Computed values

HISS gives interstitial C near the interface of nitrided SiO2 on 4H-SiC(11-20) (0.9 Å into the 4H-SiC from interface 2, bonded to 1 C + 2 Si at charge +2, bonded to 4 Si at charge -2) (remark: one site in one model; the defect moves or rebonds away from this site; not converged with the cell's size; the same calculation in HSE06 missed its lab check) an effective correlation energy U (charge 0) of 1.53 eV and an effective correlation energy U (charge -1) of -0.53 eV.
r2SCAN+rVV10 gives the reaction Si-O + H2S → Si-SH + H-O of one molecule with one Si-O bond in Si22C22O33H66 supercell representing low-k OSG (SiCOH) with one terminal methyl per Si (one bond chosen as representative, 1.63 Å long, coordination 3 O + 1 C at the attacked Si and 2 Si at the leaving O, angle at that O 133°) (remark: barely checked against measurements; the glass is a bond-switching model; probably about 0.2 eV too low, to judge by coupled cluster on molecules) a transition-state energy (relative to the free gas and the empty glass) of 1.71 eV and an activation barrier (from the molecule's lowest state beside the bond) of 1.74 eV.
PBEsol on r2SCAN geometries predicts that Mn diffusing by the vacancy mechanism in Nb4N3 (No. 139) (replacing niobium, with a niobium-site vacancy as its partner) (remark: not checked against measurements; activation energies built on it missed their lab check) has a migration barrier (within the (001) plane) of 3.27 eV, a upper bound on the migration barrier (in all three dimensions) of 3.51 eV and a top of the highest hop in which the guest moves (above the lowest guest-vacancy pair) of 1.08 eV.
RPBE gives an adsorbed W monomer on a pseudomorphic Ru double layer on Pt(111) (remark: the same calculation in r2SCAN+rVV10 missed its lab check on metal adatoms; the added element's arrangement is assumed) an adsorption energy from the free atom (negative if bound) of -6.178 eV.